HSE06 gives Ta on Hf's site next to interstitial O in HfZrO4 (Pc) (polar orthorhombic phase, Hf and Zr in alternate (001) planes, charge -2, spin 1/2, about C1 symmetry, nucleus: O with 1 Ta at 2.00 Å, 1 Zr at 2.10 Å, 2 Hf at 2.13 to 2.76 Å and 1 O at 2.27 Å, part of the defect, 2.0 Å from the atom with the most spin) an a_iso(¹⁷O) of 1.09 MHz, a ¹⁷O anisotropic hfi parameter (A∥ − a)/2 of -3.71 MHz, a nuclear quadrupole coupling constant of ¹⁷O of -1.95 MHz, an asymmetry of the EFG tensor of 0.29, a Voronoi spin population of the atom of 0.029 electrons and an integrated p spin density inside the atomic PAW sphere of 0.005 electrons.

DD-PBE0 on HSE06 geometries predicts that Ru substituting for Ti (RuTi) in tetragonal SrTiO₃ (charge 0, spin 1, about C1 symmetry, nucleus: O with 1 Ti at 1.92 Å, 1 Ru at 1.99 Å and 2 Sr at 2.66 Å, 1.99 Å from the atom with the most spin) (remark: some of the distortion may be the host's own) has an a_iso(¹⁷O) of -0.15 MHz, a ¹⁷O anisotropic hfi parameter (A∥ − a)/2 of -3.46 MHz, a nuclear quadrupole coupling constant of ¹⁷O of -4.05 MHz and a Voronoi spin population of the atom of 0.038 electrons.

DD-PBE0 on HSE06 geometries predicts that Au substituting for Al (AuAl) in α-Al₂O₃ (#167) (charge +1, spin 1/2, about C1 symmetry, nucleus: O with 3 Al at 1.90 to 2.08 Å and 1 Au at 2.01 Å, 2.01 Å from the atom with the most spin) has an a_iso(¹⁷O) of -13.6 MHz, a ¹⁷O anisotropic hfi parameter (A∥ − a)/2 of -6.24 MHz, a nuclear quadrupole coupling constant of ¹⁷O of -6.88 MHz and a Voronoi spin population of the atom of 0.029 electrons.

PBEsol on HSE06 geometries gives the Li-Ti pair (LiGa–TiGa) in monoclinic Ga₂O₃ (charge 0, spin 1/2, on the Ga site with 4 O at a mean 1.84 Å and the Ga site with 6 O at a mean 2.00 Å, about C1 symmetry, nucleus: O with 2 Ga at 1.89 to 2.01 Å and 1 Li at 1.95 Å, with the most spin) an a_iso(¹⁷O) of -30.3 MHz, a ¹⁷O anisotropic hfi parameter (A∥ − a)/2 of -91.2 MHz, a nuclear quadrupole coupling constant of ¹⁷O of -7.31 MHz and a Voronoi spin population of the atom of 0.604 electrons.

r2SCAN on HSE06 geometries gives Cr substituting for Ti (CrTi) in rutile (TiO₂) (charge -1, spin 3/2, about D2h symmetry, nucleus: O with 2 Ti at 1.91 Å and 1 Cr at 1.99 Å, 1.99 Å from the atom with the most spin, mean of 2 alike) (remark: in a test radical the isotropic part was over 25% off the all-electron value) an a_iso(¹⁷O) of 2.21 MHz and a ¹⁷O anisotropic hfi parameter (A∥ − a)/2 of 0.31 MHz.

HSE06 gives Au substituting for Zr (AuZr) in m-ZrO₂ (charge 0, spin 1/2, about C1 symmetry, nucleus: O with 1 Au at 1.98 Å and 2 Zr at 2.11 to 2.16 Å, 2.78 Å from the atom with the most spin) (remark: this charge is never the stable one) an a_iso(¹⁷O) of -5.63 MHz, a ¹⁷O anisotropic hfi parameter (A∥ − a)/2 of -3.35 MHz, a nuclear quadrupole coupling constant of ¹⁷O of -7.33 MHz, an asymmetry of the EFG tensor of 0.35, a Voronoi spin population of the atom of 0.017 electrons and a Ns↑ − Ns↓ in the atom's PAW sphere of 0.001 electrons.

HSE06 gives the Ca-vacancy pair (CaY–VO) in bixbyite Y₂O₃ (charge 0, spin 1/2, on the Y site with 6 O at a mean 2.28 Å, about C1 symmetry, nucleus: O with 4 Y at 2.22 to 2.36 Å, 2.22 Å from the atom with the most spin) an a_iso(¹⁷O) of -11.5 MHz, a ¹⁷O anisotropic hfi parameter (A∥ − a)/2 of -2.89 MHz, a nuclear quadrupole coupling constant of ¹⁷O of 0.81 MHz, an asymmetry of the EFG tensor of 0.64, a Voronoi spin population of the atom of 0.048 electrons and a Ns↑ − Ns↓ in the atom's PAW sphere of 0.001 electrons.

HSE06 predicts that the Lu-Y pair (LuHf–YHf) in monoclinic HfO₂ (charge -1, spin 1/2, about C1 symmetry, nucleus: O with 2 Hf at 1.99 to 2.11 Å and 1 Y at 2.17 Å, 2.92 Å from the atom with the most spin) (remark: this charge is never the stable one) has an a_iso(¹⁷O) of -5.47 MHz, a ¹⁷O anisotropic hfi parameter (A∥ − a)/2 of -4.55 MHz, a nuclear quadrupole coupling constant of ¹⁷O of -1.10 MHz, an asymmetry of the EFG tensor of 0.49, a Voronoi spin population of the atom of 0.025 electrons and a Ns↑ − Ns↓ in the atom's PAW sphere of 0.001 electrons.